| formula | symmetry | case | functional | result |
|---|---|---|---|---|
| LaOBr | - | thin film exposing the (101) face, t ≈ 14 Å, outermost La atoms replaced with Bi | GGA-PBEsol | mean distance to the nearest neighbour 2.580 Å; height between the outermost atoms 13.06 Å; distance from a replaced site to the nearest atom of the rest of the film 2.089 Å |
| BiAsS3(010) | Pnma, No. 62 | 7.5 Å thick layer | GGA-PBEsol | mean distance to the nearest neighbour 2.351 Å; distance between the film's outermost nuclei 5.908 Å; shortest distance between two atoms 2.213 Å |
| TiHfTaSe6 | Cm | sheet, 1 layer | r²SCAN+D3(BJ) | mean distance to the nearest neighbour 2.583 Å; height between the outermost atoms 3.181 Å; lattice constant a 3.598 Å; lattice constant b 18.72 Å |
| RuPt | P4/nmm | (110) surface, 5.7 Å film | r²SCAN | mean distance to the nearest neighbour 2.602 Å; distance between the film's outermost nuclei 3.784 Å; shortest distance between two atoms 2.520 Å |
| PdBaSbO6(11-20) | P312, No. 149 | 7.9 Å thick layer | GGA-PBEsol | mean distance to the nearest neighbour 1.992 Å; distance between the film's outermost nuclei 7.311 Å; shortest distance between two atoms 1.828 Å |
| FeLiCl4(100) | I-4, No. 82 | 8.4 Å thick layer | r²SCAN | mean distance to the nearest neighbour 2.221 Å; distance between the film's outermost nuclei 8.142 Å; shortest distance between two atoms 2.121 Å |
| HfB12(001) | Fm-3m, No. 225 | 7.3 Å thick layer | r²SCAN | mean distance to the nearest neighbour 1.744 Å; distance between the film's outermost nuclei 6.081 Å; shortest distance between two atoms 1.645 Å |
| MgGeSb2(11-20) | P3m1, No. 156 | 8.9 Å thick layer | r²SCAN | mean distance to the nearest neighbour 2.634 Å; distance between the film's outermost nuclei 8.044 Å; shortest distance between two atoms 2.514 Å |
| Mo3W2Ta3(010) | Immm, No. 71 | 11.2 Å thick layer | r²SCAN | mean distance to the nearest neighbour 2.709 Å; distance between the film's outermost nuclei 8.982 Å; shortest distance between two atoms 2.657 Å |
| SnPb2S2Te(11-20) | P-3m1, No. 164 | 6.4 Å thick layer | r²SCAN | mean distance to the nearest neighbour 2.817 Å; distance between the film's outermost nuclei 4.784 Å; shortest distance between two atoms 2.590 Å |
| Cu4Rh3(110) | I4/mmm, No. 139 | 5.7 Å thick layer | r²SCAN | mean distance to the nearest neighbour 2.491 Å; distance between the film's outermost nuclei 3.763 Å; shortest distance between two atoms 2.427 Å |
| WSb2S(110) | C2/m, No. 12 | 9.4 Å thick layer | r²SCAN | mean distance to the nearest neighbour 2.544 Å; distance between the film's outermost nuclei 8.946 Å; shortest distance between two atoms 2.245 Å |